Crystal; Space group; Functional; Atomic volume [Å3/atom]
CsRbPoF₆; No. 216; r2SCAN meta-GGA; 22
Mn₂ScNbO₆; No. 146; r2SCAN meta-GGA; 12
BaCd; No. 221; r2SCAN meta-GGA; 38
Ti₂CBr₂; No. 166; r2SCAN+D3; 17